First-principles data

Calculations on O at an interstitial site in amorphous In-Ga-Zn oxide (In:Ga:Zn = 1:1:4 at. ratio) (charge 0, as a peroxide ion, with O bonded to Zn at 2.02 Å, Zn at 2.06 Å, In at 2.62 Å, and O bonded to Zn at 2.03 Å, Zn at 2.05 Å, Zn at 2.10 Å) with r2SCAN meta-GGA (remark: a learned potential made the glass) yield an O–O bond distance of 1.493 Å, a highest defect-mode frequency in the harmonic, fixed-host approximation of 861 1/cm and an avg. Bader charge per atom of that O of -0.72 e.
Calculations on wurtzite GaN with Be on 25% of the cation sites and Si on 25% of the cation sites (stress-free, one quasi-random Ga24Be12Si12N48 cell) with r2SCAN meta-GGA (remark: the same calculation in r2SCAN+rVV10 missed its lab check) yield an electronic dielectric constant in the basal plane of 4.87 and an ion-clamped dielectric constant parallel to c of 5.03.
Calculations on interstitial O in amorphous In-Ga-Zn oxide (In:Ga:Zn = 2:1:1) (at a site where it rests at charge 0 as a peroxide ion, with O bonded to In at 2.25 Å, In at 2.27 Å, In at 2.28 Å, and O bonded to In at 2.15 Å, In at 2.59 Å, Fermi level at the conduction band minimum, against ½O2) with r2SCAN meta-GGA (remark: a learned potential made the glass; not checked against measurements, and a related check on crystals missed; a single hole may be bound too weakly; one site in one model; a lower form of another sort isn't counted) yield an E^f (q = -1) of -0.11 eV.
Calculations on Pd incorporated on the Ga sublattice in GaAs (in the q = -1 charge state) with HSE06 hybrid DFT (remark: rough, as its electronic state depends on the k-points) yield a shortest Pd–As distance around Pd (×4) of 2.43 Å.
With r²SCAN+rVV10, we obtain for the reaction [C4H10O3P]H* + Ru(EtCp)(dmpd) → [C4H10O3P]Ru(EtCp)* + Hdmpd (Ru(EtCp)(dmpd) = (2,4-dimethylpentadienyl)(ethylcyclopentadienyl)ruthenium) at a full inhibitor layer of butylphosphonic acid (bound by BuPO3H2 → PC4H10O3* + ½ H2; 5.7 per nm²) on bare Ru(0001) surface (1.57 nm² surface unit cell) (remark: not checked against measurements; from a constrained structure, not a true saddle; the reference layer relaxed to a lower form) a ΔE‡ relative to the separated reactants of 6.77 eV and a barrier height measured from the adsorbed state of 7.37 eV.
With r²SCAN ΔSCF on r²SCAN+rVV10 geometries, we obtain for a surface Ti atom (bonded to 6 O; 1.5 Å below the adsorbate-free surface's top heavy atom) beside the adsorbed product of the step O-H* + MoO2Cl2 → O-MoO2Cl* + HCl on surface-hydroxylated anatase TiO2(001) (4.7 OH_t/nm²) (adsorbate coverage of 0.78 per nm²) (remark: its lab check passed, but had no case like this; the real surface's full reconstruction is left out; its calibration, in a metal, may not carry over; the product may have lower forms; less sure for a transition metal in a compound) a Ti 2p3/2 binding energy (referenced to the vacuum level of the adsorbate-free surface, calibrated to one measured line) of 463.44 eV.
Calculations on interstitial H near the interface of Si4O5N2 on Si(001) (0.9 Å into the Si from interface 2, bonded to 1 N at charge +1, bonded to 1 Si at charge -1) with HSE06 hybrid DFT (remark: one site in one model; one charge is only metastable; this method missed its lab check; includes rebonding) yield an energy level above the valence band of silicon for a vertical change of charge state from 0 to +1 of 0.72 eV, an E_rel (q: 0 → +1, after the vertical transition) of 0.62 eV and a mass-weighted displacement ΔQ between charge states +1 and 0 of 5.8 amu^½ Å.
With r2SCAN meta-GGA, we obtain for interstitial P in CuAl2 (I4/mcm) (another low site, P next to 5 Al and 2 Cu, host Al displaced off the lattice sites, 1.54 Å from the nearest ideal Al site) (remark: rough, from a coarse k-mesh) a V_rel of 22.5 Å3.
Calculations on bulk SiGe (F-43m) in which Sb substitutes for 6.25% of the Si (N_Sb = 1.5×10²¹ cm⁻³) (non-SOC calculation, ordered alloy host at its undoped r2SCAN lattice constants, periodic neutral impurity array) with HSE06 on r²SCAN geometries (remark: not checked against measurements) yield a VBM shift upon doping, with host-core alignment of -0.074 eV, a fraction of spectral weight preserved at the valence band edge of 98 %, a projection of the VBM state onto Sb of 5.8 %, a doping-induced conduction band edge shift (aligned at the host cores) of -0.142 eV, a Bloch character retained by the conduction band edge of 97 % and a proportion of the CBM wavefunction residing on Sb of 8.4 %.
Calculations on wurtzite AlN with In on 33.3% of the cation sites ((0001) film at +1% biaxial strain, one quasi-random Al32In16N48 cell, single domain) with r²SCAN+rVV10 (remark: not checked against measurements) yield a piezoelectric modulus e33 of 1.48 C/m², a piezoelectric modulus e31 of -0.54 C/m², a piezoelectric modulus e15 of -0.33 C/m² and an e31,eff of a substrate-clamped thin film of -1.02 C/m².
Calculations on the isolated neutral B–Pt diatomic system (lowest unrestricted SCF solution located) with scalar-relativistic ωB97M-V (remark: unlike r2SCAN's) yield a net number of unpaired spins at a separation of 0.2 Å of 1 and a net number of unpaired spins at a separation of 0.25 Å of 1.
With PBE0-D3(BJ)//ωB97X-D3(BJ), we obtain for the gas-phase ion-pair formation e⁻ + Zr(SH)4 → Zr(SH)3⁺ + SH⁻ + e⁻ (remark: not checked against measurements) an Eth (thermochemical, 0 K) of 8.56 eV.